Calculated properties

With HSE06-D3(BJ)//r2SCAN+rVV10 with a CCSD(T) cluster correction, we obtain for the reaction Si-H* + BCl3 → Si-BCl2* + HCl (ligand exchange on a hydrogen-ended surface) on Si(111), with one H on each top Si atom (1.15 nm² cell) (remark: not checked against measurements) a barrier height ΔE‡ referenced to the adsorbed reactant state of 1.85 eV, a transition-state energy relative to the separated reactants of 1.54 eV, a reverse energy barrier from the product state before desorption of 1.18 eV and an overall energy barrier including desorption (largest rise from any state to a subsequent one) of 1.85 eV.

With r2SCAN+rVV10, we obtain for the reaction SiH3CH3(g) → SiH2CH3* + H* (dissociative adsorption) at the two atoms of one dimer (bare Si and bare Si) on clean Si(001)-(2×1) surface with a nearby Sb atom in the nearest equivalent top site without a bond to the reaction site (2.36 nm² surface cell) (remark: this method missed its lab check on barriers) a forward reaction barrier from the adsorbed state of 0.25 eV, a transition-state energy relative to the separated reactants of -0.29 eV and an energy barrier of the reverse step of 2.15 eV.

Calculations on the reaction O-H* + O-HfCl3* → (O)2HfCl2* + HCl (later ligand exchange; following O-H* + HfCl4 → O-HfCl3* + HCl; the grafted Hf is bonded to two O and one OH of the surface; one surface proton has also moved) on hydroxylated monoclinic HfO2(001), with 7.6 bridging OH per nm² (1.06 nm² cell) with rev-vdW-DF2//r2SCAN+rVV10 (remark: r2SCAN+rVV10 missed its lab check on barriers; may be largely strain; the saddle may be that of another motion) yield a barrier height of 1.31 eV, a reverse activation barrier with an intermediate as starting state of 0.72 eV and an overall energy barrier including desorption (largest rise from any state to a later one) of 1.62 eV.

Calculations on the reaction GeCl4 → GeCl3* + Cl* on Ge(100)-(2×1) with two H per dimer, one on each dimer atom (1.28 nm² supercell) with rev-vdW-DF2//r2SCAN+rVV10 (remark: r2SCAN+rVV10 missed its lab check on barriers; from a constrained structure, not a true saddle) yield a transition-state energy relative to the adsorbed state of 0.86 eV and a transition-state energy relative to the separated reactants of 0.54 eV.